Task: estimate the PET-OMat-S (machine-learned potential) result for Pt2GeSi (P21/m) (remark: without LO-TO splitting).
Answer: highest zone-center phonon frequency 375 cm⁻¹

Task: estimate the PBE+D3(BJ) result for a neutral S vacancy (site 1 of 2) in VSeS (P-6m2) (36-atom cell).
Answer: density of states within about 0.4 eV of the Fermi level 0.538 states/eV per atom, spin polarisation near the Fermi level -14.77 %, net spin moment of the cell 8.246 μB and largest spin moment on one atom 0.700 μB

Task: estimate the SevenNet-0+D3(BJ) (machine-learned potential) result for a neutral Te vacancy in WMoS3Te (P3m1) (24-atom cell, from the pure elements).
Answer: formation energy 1.48 eV

Task: estimate the MACE-MPA-0 (machine-learned potential) result for zinc metastannate (No. 12).
Answer: volume 12.8 Å³ per atom

Task: estimate the PBEsol result for the Zn_Mg defect (next to 8 Mg) in CaMg3 (No. 225) (1 in 24).
Answer: density of states within about 0.4 eV of the Fermi level 0.520 states/eV per atom

Task: estimate the PBEsol+D3 result for zinc blende gallium nitride (110) (No. 216) (9.5 Å film) (remark: doubtful: it includes the strain energy of another functional's geometry).
Answer: surface energy 2.34 J/m²

Q: What does SevenNet-l3i5 (machine-learned potential) give for a neutral Li interstitial in Al5P2As3 (R3m) (40-atom cell, from the pure elements)?
A: The formation energy is -0.16 eV.

Task: estimate the PBE result for a sheet of ScSb3Se2Te4.
Answer: lattice constant a 4.161 Å, lattice constant b 7.361 Å and height between the outermost atoms 7.088 Å

Q: What does PBEsol give for CoPt2Cu (110) (No. 47) (4.3 Å film)?
A: The surface energy is 1.96 J/m².

Q: What does SevenNet-l3i5 (machine-learned potential) give for ordered Mg0.5Cd0.5S (No. 123)?
A: The formation energy is -0.93 eV per atom.

Task: estimate the LDA result for NbZrO4 (No. 115) (under -2.4% of biaxial strain in the (001) plane) (remark: doubtful).
Answer: density of states within about 0.4 eV of the Fermi level 0.525 states/eV per atom

Q: What does RPBE+D3 give for ordered MgSn0.25Ge0.25Si0.5N2 (No. 1)?
A: The mean electron effective mass is 0.30 electron masses.

Q: What does r2SCAN+rVV10 give for a slab model of the (11-20) surface of gallium phosphide (about 8 Å thick)?
A: The electron affinity is 3.82 eV.

Task: estimate the PBEsol result for the Fe_V defect in KNaVF6 (No. 216) (1 in 4) (remark: doubtful).
Answer: substitution energy 3.92 eV

Task: estimate the PBEsol result for Heusler TiCo2Sn (110) (8.5 Å film).
Answer: surface energy 1.81 J/m²

Q: What does PBEsol give for MoCrAl (110) (No. 107) (8.7 Å film) (remark: doubtful)?
A: The density of states within about 0.2 eV of the Fermi level is 0.795 states/eV per atom.